According to r2SCAN, Cd₅(BO₃)₃Cl in Cm, No. 8 (remark: signs depend on the cell's orientation) has a piezoelectric tensor component e31 of 0.64 C m⁻², a piezoelectric tensor component e32 of 1.25 C m⁻², a piezoelectric tensor component e33 of -0.28 C m⁻² and a piezoelectric tensor component e35 of -0.23 C m⁻².
At the r²SCAN+rVV10 and r²SCAN level, AgInTeS in Cc, No. 9 (remark: signs depend on the cell's orientation) shows a piezoelectric tensor component e31 of -0.05 C m⁻², a piezoelectric tensor component e32 of 0.16 C m⁻², a piezoelectric tensor component e33 of 0.06 C m⁻² and a piezoelectric tensor component e35 of 0.08 C m⁻².